Computed values

At the collision-limit rate theory on PBE0-D3(BJ)//ωB97X-D3(BJ) level, the gas-phase protolysis ScCp2Cl + N2H4 → Sc(NH2NH)Cp2 + HCl (remark: the same calculation in ωB97M-V missed its lab check on rates; no saddle was found, and the real rate may be far lower) shows a log10 of an upper bound on the rate constant in cm³ molecule⁻¹ s⁻¹ (100 °C, high-pressure limit) of -23.4, a log10 of an upper bound on the rate constant in cm³ molecule⁻¹ s⁻¹ (200 °C, high-pressure limit) of -20.7, a log10 of an upper bound on the rate constant in cm³ molecule⁻¹ s⁻¹ (300 °C, high-pressure limit) of -18.9 and a log10 of an upper bound on the rate constant in cm³ molecule⁻¹ s⁻¹ (400 °C, high-pressure limit) of -17.6.
At the collision-limit rate theory on PW6B95-D3(BJ)//ωB97X-D3(BJ) level, the protolysis reaction InCl3(g) + HN(CH3)2(g) → In(N(CH3)2)Cl2(g) + HCl(g) (remark: the same calculation in ωB97M-V missed its lab check on rates; no saddle was found, and the real rate may be far lower; the pair may be trapped as a complex) shows a log10 of an upper bound on the rate constant in cm³ molecule⁻¹ s⁻¹ (100 °C, high-pressure limit) of -22.8, a log10 of an upper bound on the rate constant in cm³ molecule⁻¹ s⁻¹ (200 °C, high-pressure limit) of -20.1, a log10 of an upper bound on the rate constant in cm³ molecule⁻¹ s⁻¹ (300 °C, high-pressure limit) of -18.4 and a log10 of an upper bound on the rate constant in cm³ molecule⁻¹ s⁻¹ (400 °C, high-pressure limit) of -17.1.
At the collision-limit rate theory on PBE0-D3(BJ)//ωB97X-D3(BJ) level, the gas-phase protolysis ScBr3 + CH3SH → Sc(CH3S)Br2 + HBr (remark: the same calculation in ωB97M-V missed its lab check on rates; no saddle was found, and the real rate may be far lower) shows a log10 of an upper bound on the rate constant in cm³ molecule⁻¹ s⁻¹ (100 °C, high-pressure limit) of -20.0, a log10 of an upper bound on the rate constant in cm³ molecule⁻¹ s⁻¹ (200 °C, high-pressure limit) of -17.8, a log10 of an upper bound on the rate constant in cm³ molecule⁻¹ s⁻¹ (300 °C, high-pressure limit) of -16.4 and a log10 of an upper bound on the rate constant in cm³ molecule⁻¹ s⁻¹ (400 °C, high-pressure limit) of -15.4.
According to collision-limit rate theory on ωB97M-V//ωB97X-D3(BJ), the gas-phase formation of Sn(CH3)Cl and In(CH3)2Cl from SnCl2 and In(CH3)3 via ligand exchange (remark: not checked against measurements; no saddle was found, and the real rate may be far lower) has a log10 of an upper bound on the rate constant in cm³ molecule⁻¹ s⁻¹ (100 °C, high-pressure limit) of -9.7, a log10 of an upper bound on the rate constant in cm³ molecule⁻¹ s⁻¹ (200 °C, high-pressure limit) of -9.7, a log10 of an upper bound on the rate constant in cm³ molecule⁻¹ s⁻¹ (300 °C, high-pressure limit) of -9.6 and a log10 of an upper bound on the rate constant in cm³ molecule⁻¹ s⁻¹ (400 °C, high-pressure limit) of -9.6.
According to collision-limit rate theory on r²SCAN-D4//ωB97X-D3(BJ), the gas-phase ligand exchange TaH2Br3 + BH3 → TaH3Br2 + BH2Br (remark: not checked against measurements; no saddle was found, and the real rate may be far lower; the pair may be trapped as a complex) has a log10 of an upper bound on the rate constant in cm³ molecule⁻¹ s⁻¹ (100 °C, high-pressure limit) of -18.0, a log10 of an upper bound on the rate constant in cm³ molecule⁻¹ s⁻¹ (200 °C, high-pressure limit) of -15.8, a log10 of an upper bound on the rate constant in cm³ molecule⁻¹ s⁻¹ (300 °C, high-pressure limit) of -14.4 and a log10 of an upper bound on the rate constant in cm³ molecule⁻¹ s⁻¹ (400 °C, high-pressure limit) of -13.3.
According to collision-limit rate theory on r²SCAN-D4//ωB97X-D3(BJ), the ligand-exchange reaction Co(tmeda)Cl2(g) + AlH(CH3)2(g) → CoH(tmeda)Cl(g) + Al(CH3)2Cl(g) (tmeda: tetramethylethylenediamine) (remark: not checked against measurements; no saddle was found, and the real rate may be far lower) has a log10 of an upper bound on the rate constant in cm³ molecule⁻¹ s⁻¹ (100 °C, high-pressure limit) of -9.8, a log10 of an upper bound on the rate constant in cm³ molecule⁻¹ s⁻¹ (200 °C, high-pressure limit) of -9.7, a log10 of an upper bound on the rate constant in cm³ molecule⁻¹ s⁻¹ (300 °C, high-pressure limit) of -9.6 and a log10 of an upper bound on the rate constant in cm³ molecule⁻¹ s⁻¹ (400 °C, high-pressure limit) of -9.5.
At the collision-limit rate theory on r²SCAN-D4//ωB97X-D3(BJ) level, the gas-phase protolysis RhCl3 + CH3CH2OH → Rh(CH3CH2O)Cl2 + HCl (remark: the same calculation in ωB97M-V missed its lab check on rates; no saddle was found, and the real rate may be far lower; a ground state's spin is unsure) shows a log10 of an upper bound on the rate constant in cm³ molecule⁻¹ s⁻¹ (100 °C, high-pressure limit) of -9.8, a log10 of an upper bound on the rate constant in cm³ molecule⁻¹ s⁻¹ (200 °C, high-pressure limit) of -9.9, a log10 of an upper bound on the rate constant in cm³ molecule⁻¹ s⁻¹ (300 °C, high-pressure limit) of -10.0 and a log10 of an upper bound on the rate constant in cm³ molecule⁻¹ s⁻¹ (400 °C, high-pressure limit) of -10.0.
According to collision-limit rate theory on PW6B95-D3(BJ)//ωB97X-D3(BJ), the reaction of InCl3 with H2O2 to form In(OOH)Cl2 and HCl in the gas phase (remark: the same calculation in ωB97M-V missed its lab check on rates; no saddle was found, and the real rate may be far lower) has a log10 of an upper bound on the rate constant in cm³ molecule⁻¹ s⁻¹ (100 °C, high-pressure limit) of -21.1, a log10 of an upper bound on the rate constant in cm³ molecule⁻¹ s⁻¹ (200 °C, high-pressure limit) of -18.6, a log10 of an upper bound on the rate constant in cm³ molecule⁻¹ s⁻¹ (300 °C, high-pressure limit) of -17.0 and a log10 of an upper bound on the rate constant in cm³ molecule⁻¹ s⁻¹ (400 °C, high-pressure limit) of -15.8.
According to collision-limit rate theory on ωB97M-V//ωB97X-D3(BJ), the gas-phase formation of HfH2F2 and AlH2F from HfHF3 and AlH3 via ligand exchange (remark: not checked against measurements; no saddle was found, and the real rate may be far lower; the pair may be trapped as a complex) has a log10 of an upper bound on the rate constant in cm³ molecule⁻¹ s⁻¹ (100 °C, high-pressure limit) of -14.4, a log10 of an upper bound on the rate constant in cm³ molecule⁻¹ s⁻¹ (200 °C, high-pressure limit) of -13.2, a log10 of an upper bound on the rate constant in cm³ molecule⁻¹ s⁻¹ (300 °C, high-pressure limit) of -12.3 and a log10 of an upper bound on the rate constant in cm³ molecule⁻¹ s⁻¹ (400 °C, high-pressure limit) of -11.7.
At the collision-limit rate theory on CCSD(T)//ωB97X-D3(BJ) level, the gas-phase formation of AlH2Cl and BH2Cl from AlHCl2 and BH3 via ligand exchange (remark: not checked against measurements; no saddle was found, and the real rate may be far lower; the pair may be trapped as a complex) shows a log10 of an upper bound on the rate constant in cm³ molecule⁻¹ s⁻¹ (100 °C, high-pressure limit) of -17.3, a log10 of an upper bound on the rate constant in cm³ molecule⁻¹ s⁻¹ (200 °C, high-pressure limit) of -15.4, a log10 of an upper bound on the rate constant in cm³ molecule⁻¹ s⁻¹ (300 °C, high-pressure limit) of -14.2 and a log10 of an upper bound on the rate constant in cm³ molecule⁻¹ s⁻¹ (400 °C, high-pressure limit) of -13.4.
According to collision-limit rate theory on CCSD(T)//ωB97X-D3(BJ), the gas-phase ligand exchange NbHF4 + AlH3 → NbH2F3 + AlH2F (remark: not checked against measurements; no saddle was found, and the real rate may be far lower; the pair may be trapped as a complex) has a log10 of an upper bound on the rate constant in cm³ molecule⁻¹ s⁻¹ (100 °C, high-pressure limit) of -9.4, a log10 of an upper bound on the rate constant in cm³ molecule⁻¹ s⁻¹ (200 °C, high-pressure limit) of -9.3, a log10 of an upper bound on the rate constant in cm³ molecule⁻¹ s⁻¹ (300 °C, high-pressure limit) of -9.3 and a log10 of an upper bound on the rate constant in cm³ molecule⁻¹ s⁻¹ (400 °C, high-pressure limit) of -9.2.
According to collision-limit rate theory on PW6B95-D3(BJ)//ωB97X-D3(BJ), the reaction of Ta(CH3O)2F3 with CH3OH to form Ta(CH3O)3F2 and HF in the gas phase (remark: the same calculation in ωB97M-V missed its lab check on rates; no saddle was found, and the real rate may be far lower) has a log10 of an upper bound on the rate constant in cm³ molecule⁻¹ s⁻¹ (100 °C, high-pressure limit) of -13.8, a log10 of an upper bound on the rate constant in cm³ molecule⁻¹ s⁻¹ (200 °C, high-pressure limit) of -13.1, a log10 of an upper bound on the rate constant in cm³ molecule⁻¹ s⁻¹ (300 °C, high-pressure limit) of -12.7 and a log10 of an upper bound on the rate constant in cm³ molecule⁻¹ s⁻¹ (400 °C, high-pressure limit) of -12.3.
At the collision-limit rate theory on ωB97M-V//ωB97X-D3(BJ) level, the reaction of WH3Cl2 with H2 to form WH4Cl and HCl in the gas phase (remark: this method missed its lab check on rates; no saddle was found, and the real rate may be far lower; a second search found a slower path, over a saddle; strong spin-orbit coupling is left out) shows a log10 of an upper bound on the rate constant in cm³ molecule⁻¹ s⁻¹ (100 °C, high-pressure limit) of -27.1, a log10 of an upper bound on the rate constant in cm³ molecule⁻¹ s⁻¹ (200 °C, high-pressure limit) of -23.0, a log10 of an upper bound on the rate constant in cm³ molecule⁻¹ s⁻¹ (300 °C, high-pressure limit) of -20.3 and a log10 of an upper bound on the rate constant in cm³ molecule⁻¹ s⁻¹ (400 °C, high-pressure limit) of -18.4.
At the collision-limit rate theory on PBE0-D3(BJ)//ωB97X-D3(BJ) level, the gas-phase formation of TiH2I2 and AlH2I from TiHI3 and AlH3 via ligand exchange (remark: not checked against measurements; no saddle was found, and the real rate may be far lower; the pair may be trapped as a complex) shows a log10 of an upper bound on the rate constant in cm³ molecule⁻¹ s⁻¹ (100 °C, high-pressure limit) of -13.9, a log10 of an upper bound on the rate constant in cm³ molecule⁻¹ s⁻¹ (200 °C, high-pressure limit) of -12.6, a log10 of an upper bound on the rate constant in cm³ molecule⁻¹ s⁻¹ (300 °C, high-pressure limit) of -11.7 and a log10 of an upper bound on the rate constant in cm³ molecule⁻¹ s⁻¹ (400 °C, high-pressure limit) of -11.0.
At the collision-limit rate theory on PBE0-D3(BJ)//ωB97X-D3(BJ) level, the reaction of ScBr2F with HF to form ScBrF2 and HBr in the gas phase (remark: the same calculation in ωB97M-V missed its lab check on rates; no saddle was found, and the real rate may be far lower) shows a log10 of an upper bound on the rate constant in cm³ molecule⁻¹ s⁻¹ (100 °C, high-pressure limit) of -9.3, a log10 of an upper bound on the rate constant in cm³ molecule⁻¹ s⁻¹ (200 °C, high-pressure limit) of -9.2, a log10 of an upper bound on the rate constant in cm³ molecule⁻¹ s⁻¹ (300 °C, high-pressure limit) of -9.2 and a log10 of an upper bound on the rate constant in cm³ molecule⁻¹ s⁻¹ (400 °C, high-pressure limit) of -9.2.
At the collision-limit rate theory on r²SCAN-D4//ωB97X-D3(BJ) level, the gas-phase ligand exchange HfH2I2 + SiH4 → HfH3I + SiH3I (remark: not checked against measurements; no saddle was found, and the real rate may be far lower; a second search found a slower path, over a saddle) shows a log10 of an upper bound on the rate constant in cm³ molecule⁻¹ s⁻¹ (100 °C, high-pressure limit) of -27.2, a log10 of an upper bound on the rate constant in cm³ molecule⁻¹ s⁻¹ (200 °C, high-pressure limit) of -23.2, a log10 of an upper bound on the rate constant in cm³ molecule⁻¹ s⁻¹ (300 °C, high-pressure limit) of -20.6 and a log10 of an upper bound on the rate constant in cm³ molecule⁻¹ s⁻¹ (400 °C, high-pressure limit) of -18.8.